DFT results

Compound & Symmetry & Method & Remark & Enthalpy of mixing ΔH$_{mix}$ from the Cmc21 end members InAlS$_2$Se and GaAlS$_2$Se [meV atom⁻¹] \\
\hline
InGaAl2S4Se2 & Cm & MS1 & doubtful: it includes the strain energy of another functional's geometry & 7.142 \\